DFT results

At the DFT (r2SCAN) level, glassy Fe43Co36B21 (remark: a learned potential made the glass; this method failed its lab check) shows a vibrational thermal conductivity at 300 K of 0.95 W/(m K).
At the r²SCAN+rVV10 level, Si40N35H25 glass (mass density 2.564 g cm⁻³) (remark: a learned potential made the glass; this method failed its lab check; its conductivities tend to be low) shows a Allen-Feldman thermal conductivity at 300 K of 0.978 W/(m K) and a thermal diffusivity at 300 K of 0.493 mm²/s.
At the r²SCAN+rVV10 level, As16P5Se79 glass (remark: a learned potential made the glass) shows a harmonic heat capacity (500 K) of 0.322 J/(g K) and a harmonic heat capacity (600 K) of 0.324 J/(g K).
According to r²SCAN+rVV10, 58.6HfO2–14.9Al2O3–26.4TiO2 glass (mol%) (remark: a learned potential made the glass; this method failed its lab check; its conductivities tend to be low) has a Allen-Feldman thermal conductivity (600 K) of 1.06 W/(m K).